LAK with a full core hole on r²SCAN geometries gives an O atom (neighbours Ga at 1.84 Å (which has 4 O), Ga at 1.90 Å (5 O), In at 2.13 Å (5 O)) in amorphous InGaO_x (In/Ga = 1/5) (non-defective cell, melt-quench realization 5, spectrum broadened by 1 eV, photon energies calibrated using the experimental ZnO peak) (remark: such values missed their lab check; a learned potential made the glass) an E_onset (O K-edge, σ = 0.25 Mb) of 532.65 eV, a center of mass of the O K-edge XAS spectrum between 528 and 548 eV of 538.24 eV, an O K-edge XAS peak position (1st of 2 peaks) of 534.6 eV and an O K-edge absorption peak energy (2nd of 2 peaks) of 536.1 eV.

r²SCAN with a full core hole gives an O atom (neighbours Ga at 1.80 Å (which has 4 O), Ga at 1.85 Å (4 O), In at 2.28 Å (5 O); 3.38 Å from the defect) at an O vacancy (charge +2; the missing O was bonded to 1 In and 2 Ga; nearest metals Ga at 2.4 Å, In at 2.5 Å, Ga at 3.4 Å, In at 3.4 Å and Ga at 3.4 Å) in amorphous InGaZnO_x (In/Ga/Zn molar ratio 2/3/1) (1 eV broadening, energies calibrated against the measured ZnO peak) (remark: such values missed their lab check; a learned potential made the glass; includes a lasting rearrangement of the glass) an E_onset (O K-edge, σ = 0.25 Mb) of 532.06 eV, a center of mass of the O K-edge XAS spectrum between 528 and 548 eV of 538.62 eV, an O K-edge XAS peak position (1st of 3 peaks) of 533.7 eV, an O K-edge absorption peak energy (2nd of 3 peaks) of 538.6 eV and a position of the 3rd of 3 oxygen K-edge X-ray absorption peaks of 545.3 eV.

r²SCAN with a full core hole predicts that the O atom (of those within 4 Å) whose 1s level changes most at an O vacancy (charge +2) in amorphous InZnO_x (In/Zn = 2/1) (remark: such values missed their lab check; a learned potential made the glass; some sites aren't minima in HSE06; some sites include a lasting rearrangement of the glass) has a ⟨E_onset⟩ of the O K edge (mean of 4 sites coordinated to 3 In, σ_abs = 0.25 Mb, broadening 1 eV, aligned to exp. ZnO peak) of 531.07 eV, a photon energy at which the O K-edge cross-section first reaches 0.25 Mb, averaged over the 9 sites bonded to 3 In and 1 Zn (1 eV broadening, calibrated to the measured ZnO peak) of 531.35 eV, a ⟨E_onset⟩ of the O K edge (mean of 12 sites coordinated to 4 In, σ_abs = 0.25 Mb, broadening 1 eV, aligned to exp. ZnO peak) of 531.22 eV, a mean O K-edge centroid energy for 35 sites (528–548 eV window, 1 eV broadening, calibrated against the experimental ZnO peak) of 538.20 eV, a normalized first moment of the O K-edge XAS over 528–548 eV (1 eV broadening, energy axis aligned to the experimental ZnO peak, lowest of 35 sites) of 537.82 eV and a centroid energy Ec of the O K-edge X-ray absorption spectrum (integration window 528–548 eV, 1 eV broadening, measured ZnO peak as energy calibrant, largest value for 35 sites) of 538.51 eV.

LAK with a full core hole on r²SCAN geometries predicts that an O atom (neighbours Ga at 1.79 Å (which has 4 O), In at 2.08 Å (6 O), In at 2.19 Å (6 O)) in amorphous InGaZnO4 (cooled at 3 K/ps) (defect-free, quenched sample 7, 1 eV broadening, energy scale calibrated to ZnO's measured peak) (remark: such values missed their lab check; a learned potential made the glass) has an E_onset (O K-edge, σ = 0.25 Mb) of 531.95 eV, a center of mass of the O K-edge XAS spectrum between 528 and 548 eV of 538.74 eV, an O K-edge XAS peak position (1st of 3 peaks) of 533.2 eV, an O K-edge absorption peak energy (2nd of 3 peaks) of 535.5 eV and a position of the 3rd of 3 oxygen K-edge X-ray absorption peaks of 546.9 eV.

r²SCAN with half a core hole predicts that an O atom (neighbours Zn at 1.94 Å (which has 5 O), Zn at 1.95 Å (4 O), Zn at 1.98 Å (4 O), Ga at 2.24 Å (5 O)) in amorphous InGaZnO_x (In/Ga/Zn molar ratio 2/1/3) (non-defective cell, melt-quench realization 5, spectrum broadened by 1 eV, photon energies calibrated using the experimental ZnO peak) (remark: such values missed their lab check; a learned potential made the glass) has an E_onset (O K-edge, σ = 0.25 Mb) of 532.11 eV, a center of mass of the O K-edge XAS spectrum between 528 and 548 eV of 538.84 eV, an O K-edge XAS peak position (1st of 2 peaks) of 534.9 eV and an O K-edge absorption peak energy (2nd of 2 peaks) of 542.7 eV.